First-principles data

[r2SCAN+rVV10] TiS5 (Cmcm, #63): D_calc = 2.84 g/cm³, ΔE vs. competing phases = 103 meV per atom, cohesive energy per atom = 4.05 eV/atom, electronic DOS g(EF) = 0.00 per eV per atom
[r2SCAN+U] SrRuO3(O2) (P-1): D_calc = 4.38 g/cm³, ΔE vs. competing phases = 54 meV per atom
[r²SCAN] La2Ti3O9 (I23): D_calc = 5.03 g/cm³, ΔE vs. competing phases = 103 meV per atom, cohesive energy per atom = 6.87 eV/atom
[r²SCAN] Y3Ga4IrO12 (Ia-3, #206): D_calc = 6.55 g/cm³, ΔE vs. competing phases = 37 meV per atom, cohesive energy per atom = 5.84 eV/atom
[r²SCAN] Al4Sn3Ta3S20 (P1, #1): D_calc = 4.20 g/cm³, ΔE vs. competing phases = 88 meV per atom, cohesive energy per atom = 4.42 eV/atom, electronic DOS g(EF) = 0.28 per eV per atom
[r²SCAN] Hf4Ti2Os4Pd3 (I4/mmm, #139): D_calc = 14.69 g/cm³, cohesive energy per atom = 6.84 eV/atom, electronic DOS g(EF) = 0.429 per eV per atom
[r2SCAN+rVV10] Li2MgCl4 (Fd-3m, #227): D_calc = 2.12 g/cm³, ΔE vs. competing phases = 40 meV per atom, cohesive energy per atom = 3.60 eV/atom
[r2SCAN+rVV10] Cd29In2Se24S8 (P-42m, #111): D_calc = 5.39 g/cm³, cohesive energy per atom = 2.84 eV/atom
[rev-vdW-DF2] cubic germanium(II) telluride (Fm-3m, #225): D_calc = 6.16 g/cm³, ΔE vs. competing phases = 15 meV per atom; vs observed: density 6.14 g/cm³ (halite)
[r2SCAN+rVV10] PbLu4Bi7Te18 (P-3m1, #164): D_calc = 7.55 g/cm³, ΔE vs. competing phases = 36 meV per atom, cohesive energy per atom = 3.48 eV/atom, electronic DOS g(EF) = 0.21 per eV per atom
[r2SCAN+U] NiPtO3 (P-1): D_calc = 9.80 g/cm³, ΔE vs. competing phases = 29 meV per atom
[r²SCAN] Cs2NaGdH2F4 (P-3m1, #164): D_calc = 4.55 g/cm³, ΔE vs. competing phases = 38 meV per atom, cohesive energy per atom = 3.95 eV/atom
[r2SCAN+D4] Zr2N3H2 (R-3m, #166): D_calc = 5.15 g/cm³, ΔE vs. competing phases = 68 meV per atom, electronic DOS g(EF) = 0.15 per eV per atom
[r2SCAN+U+rVV10] Cr4Ge2O9Cl2 (P321): D_calc = 3.67 g/cm³, ΔE vs. competing phases = 40 meV per atom
[r²SCAN] In4B9N13 (P-6m2, #187): D_calc = 4.05 g/cm³
[r²SCAN] VCoNi2 (Cmcm, #63): D_calc = 8.66 g/cm³, ΔE vs. competing phases = 16 meV per atom, cohesive energy per atom = 4.83 eV/atom, electronic DOS g(EF) = 0.60 per eV per atom
[r²SCAN] NiPt2 (P-3m1, #164): D_calc = 17.56 g/cm³, ΔE vs. competing phases = 38 meV per atom, cohesive energy per atom = 5.44 eV/atom, electronic DOS g(EF) = 0.65 per eV per atom
[r²SCAN] LuIr3Sn2 (Imma, #74): D_calc = 13.94 g/cm³, cohesive energy per atom = 5.69 eV/atom, electronic DOS g(EF) = 0.187 per eV per atom
[r²SCAN] Ta8AsS (P4mm, #99): D_calc = 14.53 g/cm³, ΔE vs. competing phases = 55 meV per atom, cohesive energy per atom = 7.28 eV/atom, electronic DOS g(EF) = 0.75 per eV per atom
[r²SCAN] NbW8 (I4/mmm, #139): D_calc = 17.91 g/cm³, ΔE vs. competing phases = 4 meV per atom, cohesive energy per atom = 7.83 eV/atom, electronic DOS g(EF) = 0.35 per eV per atom
[r²SCAN] Eu3F7 (P63/m, #176): D_calc = 5.79 g/cm³, ΔE vs. competing phases = 48 meV per atom, cohesive energy per atom = 5.43 eV/atom, electronic DOS g(EF) = 1.48 per eV per atom
[r2SCAN+rVV10] Tl(IO3)(SeO4) (P21, #4): D_calc = 5.86 g/cm³, ΔE vs. competing phases = 38 meV per atom, cohesive energy per atom = 3.21 eV/atom
[r²SCAN] Sc2Be3C3 (P63/mcm, #193): D_calc = 3.03 g/cm³, ΔE vs. competing phases = 248 meV per atom, cohesive energy per atom = 5.55 eV/atom
[r²SCAN] CsBa11Th4Au24Zn8 (Cmmm): D_calc = 9.99 g/cm³, ΔE vs. competing phases = 25 meV per atom, cohesive energy per atom = 3.60 eV/atom, electronic DOS g(EF) = 0.58 per eV per atom